Computed values

Formula	Symmetry	Method	Average volume per atom [Å³ per atom]
iron boride Fe3B2	Pnma	PBE	8.8